polar o-HfO2 co-doped on the cation sublattice with Mg (6.25%) and Ta (12.5%), cell and ions relaxed to zero stress, single Hf26Ta4Mg2O64 SQS cell
functional: HSE06
remark: not checked against measurements
calculated band gap (counting any defect levels): 5.15 eV

Zn0.67Mg0.33O, layered hexagonal, buckling suppressed by constraint, Be dopant on 8.33% of cation sites, cell and ions relaxed to zero stress, single Zn28Mg16Be4O48 SQS cell
functional: HSE06 on r2SCAN+rVV10 geometries
remark: this method missed its lab check
calculated band gap (counting any defect levels): 3.42 eV

Zn-V codoped zincblende AlN with 25% and 12.5% of the cations replaced, respectively, cell and ions relaxed to zero stress, single Al30Zn12V6N48 SQS cell
functional: HSE06 on r2SCAN+rVV10 geometries
remark: this method missed its lab check
calculated band gap (counting any defect levels): 1.27 eV

vacancy-compensated Sr-doped HfO2 in the antipolar Pbca structure, 3.12% Sr on cation sites, 1.56% V_O on O sites, in-plane lattice fixed to the polar phase's (001) plane at 0% biaxial strain, most stable orientation of this phase, one Hf31SrO63 special quasirandom structure
functional: HSE06 on r2SCAN+rVV10 geometries
remark: not checked against measurements
calculated band gap (counting any defect levels): 5.90 eV

vacancy-compensated Sc-doped HfO2 in the antipolar Pbca structure, 12.5% Sc on cation sites, 3.12% V_O on O sites, cell and ions relaxed to zero stress, single Hf28Sc4O62 SQS cell
functional: HSE06 on r2SCAN+rVV10 geometries
remark: not checked against measurements
calculated band gap (counting any defect levels): 5.36 eV

rutile TiO2 with 1 Mg for Ti and 1 O vacancy in 8 formula units, lowest arrangement found, (110) film clamped to the lattice of RuO2, space group P1
functional: DD-PBE0 on r2SCAN+rVV10 geometries
remark: not checked against measurements; for one orientation of the dopants
calculated band gap: 3.57 eV

monolayer of BN atop a polar In2Te3 monolayer isostructural with α-In2Se3, √3×√3 on 1×1 cells, rotated by 30°, the polar layer strained to fit, the polar layer's dipole away from BN, which lies on its sixfold side
functional: optB86b-vdW
remark: not checked against measurements
calculated band gap: 0.64 eV

layered hexagonal (held flat) GaN with Hf on 12.5% of the cation sites and compensating vacancies on 4.17% of the cation sites, stress-free, one quasi-random Ga40Hf6N48 cell
functional: HSE06 on r2SCAN+rVV10 geometries
remark: this method missed its lab check
calculated band gap (counting any defect levels): 2.73 eV